With DFT (PBE), we obtain for AuBr2IRb (P-1, #2) (remark: doubtful: it includes the strain energy of another functional's geometry) a formation energy referenced to the C2/m phases of RbAuI3 and RbAuBr3 of -1.742 meV per atom.